Simulation summary

[DFT (PBE)] TiSn2SiO8 (space group P3m1): mean electron effective mass = 0.74 electron masses
[mBJ] tetragonal Zr2SnGeO8 (space group I-42m): mean electron effective mass = 0.59 electron masses
[DFT-LDA] InSbSe3 (space group R3m) (remark: doubtful: the gap is so narrow that the bands may be inverted): mean electron effective mass = 0.22 electron masses
[r2SCAN meta-GGA] SnSiO4 (space group C2221): mean electron effective mass = 0.54 electron masses